{"formula": "H interstitial near the interface of SiO2 and Si0.75Ge0.25(110) strained to Si", "case": "amorphous SiO2 layer, 0.4 Å away from interface 1, bonded to 1 silicon atom(s) when the charge is +1 and 1 when it is -1", "xc": "HSE06", "remark": "one site in one model", "net spin moment of the cell at charge +1 [μ_B]": 0.00, "d(H–Si), shortest bond of the H atom, q = +1 [angstrom]": 1.473, "atomic charge of H in the intrinsic atomic orbital basis, charge state +1 [e]": -0.09}